First-principles data

With r²SCAN, we obtain for W₂Zr (Fd3̄m, No. 227) a rms displacement along one axis at 298 K (Zr) of 0.060 Å and a rms displacement along one axis at 298 K (W) of 0.052 Å.

Calculations on Ti₂Dy₂O₇ (Fd3̄m, No. 227) with r²SCAN yield a rms displacement along one axis at 298 K (Dy) of 0.112 Å, a rms displacement along one axis at 298 K (Ti) of 0.102 Å and a rms displacement along one axis at 298 K (O) of 0.076 Å.

Calculations on MnCaOS (Cmc2₁, No. 36) with r²SCAN yield a rms displacement along one axis at 298 K (Ca) of 0.095 Å, a rms displacement along one axis at 298 K (Mn) of 0.103 Å, a rms displacement along one axis at 298 K (O) of 0.097 Å and a rms displacement along one axis at 298 K (S) of 0.096 Å.

With r²SCAN, we obtain for Ba3ZnB5O10(PO4) (Pmn21) a rms displacement along one axis at 298 K (Ba) of 0.094 Å, a rms displacement along one axis at 298 K (Zn) of 0.086 Å, a rms displacement along one axis at 298 K (B) of 0.078 Å, a rms displacement along one axis at 298 K (P) of 0.076 Å and a rms displacement along one axis at 298 K (O) of 0.094 Å.

With r²SCAN, we obtain for SiPN₃ (Cc, No. 9) a rms displacement along one axis at 298 K (Si) of 0.053 Å, a rms displacement along one axis at 298 K (P) of 0.051 Å and a rms displacement along one axis at 298 K (N) of 0.067 Å.

Calculations on VAlY₃S₇ (P6₃, No. 173) with r²SCAN yield a rms displacement along one axis at 298 K (Y) of 0.089 Å, a rms displacement along one axis at 298 K (Al) of 0.086 Å, a rms displacement along one axis at 298 K (V) of 0.078 Å and a rms displacement along one axis at 298 K (S) of 0.086 Å.

With r²SCAN, we obtain for In4Sn3O12 (P1) a rms displacement along one axis at 298 K (In) of 0.069 Å, a rms displacement along one axis at 298 K (Sn) of 0.064 Å and a rms displacement along one axis at 298 K (O) of 0.082 Å.

With r2SCAN+U, we obtain for Ba2CoWO6 (Fm-3m) a rms displacement along one axis at 298 K (Ba) of 0.077 Å, a rms displacement along one axis at 298 K (Co) of 0.070 Å, a rms displacement along one axis at 298 K (W) of 0.056 Å and a rms displacement along one axis at 298 K (O) of 0.084 Å.

With r²SCAN, we obtain for PrMn2Si2 (I4/mmm) a rms displacement along one axis at 298 K (Pr) of 0.072 Å, a rms displacement along one axis at 298 K (Mn) of 0.079 Å and a rms displacement along one axis at 298 K (Si) of 0.077 Å.

Calculations on Mo₃BaTe₃ (P6₃/m, No. 176) with r2SCAN+rVV10 yield a rms displacement along one axis at 298 K (Ba) of 0.107 Å, a rms displacement along one axis at 298 K (Mo) of 0.070 Å and a rms displacement along one axis at 298 K (Te) of 0.089 Å.

Calculations on tetragonal spinel Cr₂FeO₄ with r2SCAN+U yield a rms displacement along one axis at 298 K (Fe) of 0.079 Å, a rms displacement along one axis at 298 K (Cr) of 0.057 Å and a rms displacement along one axis at 298 K (O) of 0.068 Å.

Calculations on La₂GeS₅ (P2₁/c, No. 14) with r²SCAN yield a rms displacement along one axis at 298 K (La) of 0.093 Å, a rms displacement along one axis at 298 K (Ge) of 0.090 Å and a rms displacement along one axis at 298 K (S) of 0.101 Å.